With r2SCAN meta-GGA, we obtain for Gd2Ir3Al9 (space group Cmcm) an E_form of -0.9 eV/atom. With r2SCAN meta-GGA, we obtain for hexagonal Ti5CuBi3 (space group P63/mcm, hexagonal) an absolute value of the nuclear quadrupole coupling constant of bismuth of 155 MHz and a highest nuclear quadrupole resonance frequency of bismuth of 25.1 MHz.